Computed values

According to transition-state theory on r2SCAN+rVV10, one Se atom on free-standing graphene with a divacancy rebuilt as three pentagons and three heptagons (remark: not checked against measurements; bonds of the sheet break open; the atom probably desorbs more easily than it passes; rough, by a factor of ten or more; no tunnelling) has a log10 of the hopping rate in 1/s over the barrier through the sheet, from the landing position at 25 °C of -67.4, a log10 of the pre-exponential factor in s⁻¹ for permeation through the sheet starting where the guest lands, 25 °C of 11.2, a log10 of the hopping rate in 1/s over the barrier through the sheet, from the landing position at 400 °C of -23.5 and a log10 of the pre-exponential factor in s⁻¹ for permeation through the sheet starting where the guest lands, 400 °C of 11.3.